According to HSE06 + a hydrogenic model with r2SCAN's band mass, Y on Ge's site in α-GeTe in R3m (remark: spin-orbit coupling matters here, and is left out; this method missed its lab check) has a (+/0) defect level above the top of the valence band of 0.73 eV and a (+/0) defect level below the bottom of the conduction band of 0.00 eV.
According to r2SCAN with HSE06 band edges, interstitial Ru in Cu2O in Pn-3m (remark: a lower state may be missing; the guest may have taken a host atom's site; spin-orbit coupling matters here, and is left out; less sure for a partly filled d or f shell) has a (+/0) defect level above the top of the valence band of 1.16 eV, a (+/0) defect level below the bottom of the conduction band of 0.88 eV, a (0/-) defect level above the top of the valence band of 1.90 eV and a (0/-) defect level below the bottom of the conduction band of 0.14 eV.
According to HSE06 hybrid DFT, a nitrogen dopant on an oxygen site in cubic dysprosium oxide (remark: the host's gap may be too narrow; not checked against measurements; 4f levels left out) has a (3+/2+) defect level above the top of the valence band of 1.06 eV, a (3+/2+) defect level below the bottom of the conduction band of 4.41 eV, a (2+/0) defect level above the top of the valence band of 1.72 eV, a (2+/0) defect level below the bottom of the conduction band of 3.75 eV, a (0/-) defect level above the top of the valence band of 2.38 eV and a (0/-) defect level below the bottom of the conduction band of 3.10 eV.
At the DD-RSH-CAM level, a manganese dopant on a gallium site in α-gallium oxide (remark: not converged with the cell's size; less sure for a partly filled d or f shell; the carriers may be the host's own; a charge may not be stable; the host's gap may be too wide; this method missed its lab check) shows a (3+/2+) defect level above the top of the valence band of 0.85 eV, a (3+/2+) defect level below the bottom of the conduction band of 5.05 eV, a (2+/+) defect level above the top of the valence band of 1.09 eV and a (2+/+) defect level below the bottom of the conduction band of 4.82 eV.
According to HSE06 hybrid DFT, a fluorine dopant on a carbon site in 4H-silicon carbide (C(h) site, total magnetization 1 μ_B (q = 0) and 0 μ_B (q = -1), metastable structure at q = 0) has a (0/-) defect level above the top of the valence band of 2.93 eV and a (0/-) defect level below the bottom of the conduction band of 0.21 eV.
At the HSE06 hybrid DFT level, a copper–vacancy defect pair (Cu_Zn–V_Zn) in zinc oxide (most stable geometry for each charge state) (remark: not checked against measurements) shows a (-/2-) defect level above the top of the valence band of 1.17 eV, a ∂(ε(-1/-2) − E_VBM)/∂P of 8 meV/GPa and a d[EC − ε(-1/-2)]/dP of 8 meV/GPa.
At the HISS level, an iridium dopant on an aluminum site in alpha-alumina in R-3c (spin magnetic moments of 2 and 1 μB in charge states +2 and +1, respectively) (remark: this method missed its lab check) shows a (2+/+) defect level above the top of the valence band of 1.47 eV and a (2+/+) defect level below the bottom of the conduction band of 7.98 eV.
According to dielectric-dependent range-separated hybrid r2SCAN, interstitial hydrogen within the layer of free-standing single-layer 2H-MoSe₂ (remark: such values missed their lab check) has a (+/0) defect level above the top of the valence band of 1.49 eV, a (+/0) defect level below the bottom of the conduction band of 0.94 eV, a (+1/0) transition level referenced to vacuum of -4.49 eV, a (0/-) defect level above the top of the valence band of 2.27 eV, a (0/-) defect level below the bottom of the conduction band of 0.17 eV and a (0/-1) transition level referenced to vacuum of -3.72 eV.